Calculated properties

YSc₅Al₆ [Immm] was studied in r²SCAN, where its elastic tensor component C11 equals 174 GPa, its elastic tensor component C12 equals 70.7 GPa, its elastic tensor component C13 equals -8.3 GPa, its elastic tensor component C22 equals 97.4 GPa, its elastic tensor component C23 equals 67.8 GPa and its elastic tensor component C33 equals 173 GPa.
Within r²SCAN, Ni₃Pt₃Al₂ [Pmmm] is found to have an elastic tensor component C11 of 329 GPa, an elastic tensor component C12 of 162 GPa, an elastic tensor component C13 of 183 GPa, an elastic tensor component C22 of 329 GPa, an elastic tensor component C23 of 171 GPa and an elastic tensor component C33 of 290 GPa.